First-principles data

Crystal; Case; Method; Remark; EB(Pt 4f7/2) (EF = 0, calibrated to one experimental line) [eV]; Pt 4f7/2 core-level shift with respect to the substrate line [eV]
clean (111) surface of platinum; "surface Pt atom (bonded to 9 Pt, and to C of the adsorbate; 0.1 Å above the adsorbate-free surface's top heavy atom) beside the adsorbed product of the step OMe* → H2C=O* + H* (earlier: OMe is adsorbed alone), adsorbed at a surface density of 0.94 × 10¹⁴ per cm²"; PBEsol ΔSCF on r2SCAN+rVV10 geometries; "the program warned about the relaxation's electronic state; the product may have lower forms"; 71.35; 0.29